Q: What does transition-state theory on optB88-vdW//r²SCAN+rVV10 give for the reaction Mo(NMe2)3* + H2 → MoH(NMe2)2* + HNMe2 on methylated amorphous SiO2 (a model of SiOCH), with 2.8 Si-CH3 and 1.4 OH per nm², carrying the product of O-H* + Mo(NMe2)4 → O-Mo(NMe2)3* + HNMe2 (1.45 nm² cell, gas at 10 Pa) (remark: not checked against measurements; a bond of the adsorbed molecule is much longer than in the gas; one patch of a glass that a learned potential made; the reference surface isn't in its lowest form; the reference surface relaxed to a lower form; the slab may have a lower form)?
A: The Arrhenius activation energy for reaction from the adsorbed state (250 °C) is 1.22 eV and the common logarithm of the forward reaction rate coefficient (per second, from the adsorbed state) at 250 °C is 1.1.